DFT results

amorphous Si3N4 with 4.3 NH2 and 4.3 NH per nm², reaction Mo(CO)6 → MoC6O6(NH2)* (in which the surface's Si-N bond parts, with what it took from the surface in brackets) at a full inhibitor layer of butanoic acid (bound by nPrCOOH + NH2* → C4H7O2* + NH3; 4.3 per nm²), less one molecule per cell,, 1.16 nm² cell / r2SCAN+rVV10 (remark: one patch of a glass that a learned potential made; the slab has a lower form) / reacting O–Si bond distance at the saddle point 2.16 Å / reacting C–N bond distance at the saddle point 1.48 Å / reacting Si–N bond distance at the saddle point 1.96 Å